Calculated properties

Ba2Ag6In(10-10) surface [P-3m1], 10.9 Å thick layer by BLYP => work function 1.40 eV
MAX-phase Hf2AlC(11-20) surface, 8.1 Å thick layer by HSE06 => work function 3.14 eV
Co3PtNi2(100) surface [C2/m], 11.4 Å thick layer by PBEsol => work function 4.57 eV
ZrAg4, (110) film, about 14 Å thick ({210} on the underlying cubic axes), with Au for the outermost Ag by LDA => work function 5.20 eV